Calculations on the (10-11) omega-phase titanium surface (Ti-terminated, with Ti and Ti beneath) with r²SCAN yield an out-of-plane displacement of outer titanium atoms (positive away from the slab centre) of 0.00 Å.
With r2SCAN with HSE06 band edges, we obtain for a nitrogen dopant on an oxygen site (N_O) in cubic antiperovskite Na3OCl (in the growth regime where the defect forms most readily) a defect formation energy at mid-gap of 2.35 eV.
Calculations on RuOF2 (space group Immm) with r2SCAN+rVV10 yield a theoretical single-layer band gap of 0.86 eV and a theoretical minimum direct band gap of the monolayer of 0.90 eV.
Calculations on a beryllium dopant on a boron site (Be_B) in Ra2B5O9I (space group Pnn2) (4c site (0.18, 0.3, 0.5)) with r2SCAN with HSE06 band edges (remark: further charges may be stable) yield a ZPL position for electron capture by a center of charge 0 of 3.61 eV, a reorganization energy for electron capture by the q = 0 defect of 1.36 eV, a mean phonon energy E_ph for capture of an electron by the 0 charge state of 96 meV, a classical activation energy for non-radiative electron capture by a centre of charge 0 of 0.93 eV, a luminescence band maximum for radiative capture of an electron by the defect with charge 0 of 2.25 eV and a spectral width of the emission at T = 300 K (e⁻ capture, initial q = 0) of 0.87 eV.
Calculations on the (01-12) surface of Sc8C4N (space group R-3m) (ending in 2 Sc over C2N) with r²SCAN yield a workfunction of 3.1 eV.
With r2SCAN+U, we obtain for the (001) VSb2O5 surface (space group Pnma) (terminated by a half-occupied layer of O, with a half-occupied layer of Sb, a half-occupied layer of V, a half-occupied layer of O, a half-occupied layer of O, O, a half-occupied layer of O, a half-occupied layer of V, a half-occupied layer of Sb, 2 Sb, V, 2 O, a half-occupied layer of O and 4 O beneath) a γ_surf of 0.1 J/m^2.
Calculations on a missing silver atom (v_Ag) in wurtz-stannite Ag2ZnSiS4 (in the growth regime where the defect forms most readily) with r2SCAN with HSE06 band edges (remark: further charges may be stable) yield a defect formation energy at mid-gap of -0.14 eV.
With r²SCAN, we obtain for the (100) Y3Si2O8Cl surface (space group Pnma) (YO2-terminated, with 2 O beneath, from the bulk band edges) an ionization potential (IP) of 6.8 eV.
With r²SCAN, we obtain for the (100) ErMn4Al8 surface (space group I4/mmm) (ErAl4-terminated, with Al beneath) a workfunction of 4.3 eV.
With HSE, we obtain for magnesium at an interstitial site (Mg_i) in bixbyite yttrium sesquioxide (remark: further charges may be stable) a luminescence band width at 300 K for capture of a hole by the defect with charge +1 of 0.68 eV.
With r2SCAN on a learned potential's paths, we obtain for lanthanum vacancy migration in rhombohedral lanthanum aluminium oxide (ion charge: 3, path: the easiest) a migration barrier of 4.89 eV.
With r2SCAN+rVV10, we obtain for the (100) La2Pd2Bi surface (space group P4/mbm) (terminated by a half-occupied layer of Bi, with Pd beneath) a mean in-plane tensile surface stress of 1.3 N/m.
Calculations on the (100) Na2CuV2O4F6·2H2O surface (space group P21/c) (F-terminated, with Na beneath) with r²SCAN yield an out-of-plane displacement of outer fluorine atoms (positive away from the slab centre) of 0.10 Å.
With DD-RSH-CAM, we obtain for hydrogen at an interstitial site (H_i) in strontium tellurate (space group Pbcn) a transition level ε(+/−) measured from the VBM of 4.88 eV and a transition level ε(+/−) measured down from the CBM of 1.66 eV.
With r²SCAN, we obtain for the (130) trichromium dicarbide surface (space group Cmcm) (Cr-terminated, with C beneath) a mean in-plane tensile surface stress of 3.8 N/m.
Calculations on a beryllium interstitial (Be_i) in wurtzite beryllium selenide (space group P63mc) with HSE (remark: further charges may be stable) yield a transition level ε(2+/+) measured from the VBM of 1.69 eV, a transition level ε(2+/+) measured down from the CBM of 2.43 eV, a transition level ε(+/0) measured from the VBM of 2.34 eV, a donor ionization energy (+/0) of 1.78 eV, a transition level ε(0/2−) measured from the VBM of 3.48 eV and a transition level ε(0/2−) measured down from the CBM of 0.64 eV.
Calculations on a strontium-on-bismuth antisite (Sr_Bi) in Sr2Bi2O2S3 (space group C2/m) (in the growth regime where the defect forms most readily) with r2SCAN with HSE06 band edges yield a defect formation energy at mid-gap of 0.77 eV.
With r²SCAN, we obtain for the (100) SrGd2O4 surface (space group Pnma) (terminated by a half-occupied layer of Sr, with O, O and Gd beneath, from the bulk band edges) an electron affinity of 0.1 eV.
Calculations on a fluorine dopant on an oxygen site adjacent to an oxygen-on-nitrogen antisite (F_O–O_N) in disilicon dinitride oxide (space group Cmc21) with PBE0 yield a transition level ε(2+/0) measured from the VBM of 2.98 eV and a transition level ε(0/2−) measured from the VBM of 5.74 eV.
With r²SCAN, we obtain for the (10-1) BaNbF7 surface (space group P21/m) (F-terminated, with 2 F beneath) a γ_surf of 0.3 J/m^2.
Calculations on the (110) dinickel orthosilicate surface (space group Fd-3m) (terminated by a half-occupied layer of NiO2, with NiSiO2 beneath) with r2SCAN+U yield an occupied surface-state energy relative to the VBM of 0.97 eV, an unoccupied surface-state position below the conduction band edge of 0.40 eV and a mean in-plane tensile surface stress of -0.7 N/m.
Calculations on Yb on La's site in La2WO6 (space group Pmn21) (site 2a at 0 0.04 0) with r2SCAN with HSE06 band edges yield a transition level ε(+/0) measured from the VBM of 0.87 eV, a donor ionization energy (+/0) of 3.47 eV, an acceptor ionization energy (0/−) of 3.36 eV and a transition level ε(0/−) measured down from the CBM of 0.98 eV.
Calculations on hydrogen at an interstitial site (H_i) in CuBS2 (space group I-42d) with HSE yield a transition level ε(+/−) measured from the VBM of 1.08 eV and a transition level ε(+/−) measured down from the CBM of 1.68 eV.
Calculations on V migration by the interstitial mechanism in Sc2O3 (space group Ia-3) (bixbyite, charge +2, unpaired electrons: 3) with HSE yield a migration barrier in all three dimensions of 2.28 eV.
With r²SCAN, we obtain for the (101) face of Zn2MoO4(SeO3) (space group P21) (O-terminated, with O, Se (out of MoOSe), MoO (out of MoOSe), 2 O, ZnO2 and Zn beneath, from the bulk band edges) an ionization potential (IP) of 8.6 eV.
Calculations on the (111) cobalt mononitride surface (space group F-43m) (N-terminated, with Co beneath) with r²SCAN yield a workfunction of 5.8 eV.
With r2SCAN with HSE06 band edges, we obtain for a fluorine dopant on an oxygen site (F_O) in Na2Ba2UO2S4 (space group P-1) a spectral width of the emission at T = 300 K (e⁻ capture, initial q = +1) of 0.46 eV.
With r2SCAN+U, we obtain for a neutral missing oxygen atom (v_O) in LaNiO2 (space group P4/mmm) (under oxygen-rich conditions) an E_form of 5.4 eV.
With r2SCAN on a learned potential's paths, we obtain for nitrogen vacancy migration in ordered Ga0.125Al0.875N (space group Cm) (ion charge: -3, path: the easiest) a migration barrier of 3.00 eV.
With r²SCAN, we obtain for the (111) B2 SmTl surface (Sm-terminated, with Tl beneath and, on the other side, Tl-terminated, with Sm beneath) an average surface energy of 0.97 J/m^2 and an average of the principal surface stresses (mean of both faces, tension positive) of 1.2 N/m.
With r²SCAN, we obtain for the (100) HoHg surface (space group Pm-3m) (Ho-terminated, with Hg beneath) a workfunction of 3.3 eV.
With r²SCAN, we obtain for the (100) La3SnO3 surface (space group C2/m) (O-terminated, with Sn beneath) a workfunction of 3.1 eV.